DFT results

formula, system, method, remark, d(Ir–O) [angstrom], smallest bonded Ir–Ir distance [angstrom], length of the longest iridium–iridium bond [angstrom], bond length between surface Ir and adsorbate Ge [angstrom]
"O-covered Ir(111) (0.25 ML, fcc sites, 2×2)", "surface Ir atom (bonded to O and 9 Ir, and to Ge of the adsorbate; 1.1 Å below the adsorbate-free surface's top heavy atom; one of 2 alike) beside reacted GeH4 (split into GeH2 (on Ir) and 2 × H (on Ir)), coverage 0.98 × 10¹⁴ cm⁻²", r2SCAN+rVV10, other products may be lower, 2.06, 2.65, 2.84, 2.44